Simulation summary

According to optB88-vdW on rev-vdW-DF2 geometries, an ordered monolayer of the carboxylic acid C9H18O2 (R-COOH → RCOO* + ½ H2, R = octyl) on clean Cu(100) (coverage 4.51 molecules nm⁻², 2 per surface cell) (remark: not checked against measurements; noisy by about 0.05 eV) has a work function of the uncoated surface of 4.83 eV.

At the BEEF-vdW on rev-vdW-DF2 geometries level, an ordered monolayer of the carboxylic acid C9H18O2 (R-COOH → RCOO* + ½ H2, R = octyl) on clean Mo(110) (coverage 3.58 molecules nm⁻², 1 per surface cell) (remark: not checked against measurements) shows a work function of the uncoated surface of 4.79 eV.

According to optB88-vdW on rev-vdW-DF2 geometries, an ordered monolayer of the alkyne C8H6 (R-C≡CH → RCC* + ½ H2, R = phenyl) on clean W(110) (coverage 3.54 molecules nm⁻², 1 per surface cell) (remark: not checked against measurements; noisy by about 0.05 eV) has a work function of the uncoated surface of 5.05 eV.

At the optB88-vdW on rev-vdW-DF2 geometries level, an ordered monolayer of the thiol C6H6S (R-SH → RS* + ½ H2, R = phenyl) on clean Ru(0001) (coverage 3.97 molecules nm⁻², 2 per surface cell) (remark: not checked against measurements; noisy by about 0.05 eV) shows a work function of the uncoated surface of 5.33 eV.

According to optB88-vdW on rev-vdW-DF2 geometries, an ordered monolayer of the alkyne C10H18 (R-C≡CH → RCC* + ½ H2, R = octyl) on bare TiN(100) (4.48 molecules per nm², 2 per cell) (remark: not checked against measurements; noisy by about 0.05 eV) has a work function of the uncoated surface of 3.18 eV.

At the optB88-vdW on rev-vdW-DF2 geometries level, an ordered monolayer of the phosphonic acid C18H39O3P (R-PO(OH)2 → RPO3H* + ½ H2, R = octadecyl) on clean Au(111) (coverage 4.58 molecules nm⁻², 1 per surface cell) (remark: not checked against measurements; noisy by about 0.05 eV; without the herringbone reconstruction) shows a work function of the uncoated surface of 5.46 eV.